Compound; Symmetry; Case; Method; Electron affinity [eV]
K3P; P63/mmc; (0001) surface, ending in K over KP, from the bulk band edges; r2SCAN+rVV10; 1.57
Cs3Cr2Br9; P63/mmc; (10-10) surface, ending in half a plane of Cs over Br, from the bulk band edges; r2SCAN+U+rVV10; 3.99